Calculated properties

Q: What does DFT (r2SCAN) give for Y3TaO7 (C2221)?
A: The r2SCAN work of adhesion to Ag(111) is 0.31 J/m².